- Ru4Ge3C in R3, +0.5% uniaxial strain along [0001]: PET-OMat-S (machine-learned potential) (remark: without LO-TO splitting) highest zone-center phonon 555 cm⁻¹
- Cd5MgTe6 in P3m1: r2SCAN (remark: without LO-TO splitting) highest zone-center phonon 262 cm⁻¹
- ordered Cd0.75Mg0.25S0.5Se0.5 in Cmm2: PET-OMat-S (machine-learned potential) (remark: without LO-TO splitting) highest zone-center phonon 309 cm⁻¹
- AlInPt in F-43m: PET-OMat-S (machine-learned potential) (remark: without LO-TO splitting) highest zone-center phonon 199 cm⁻¹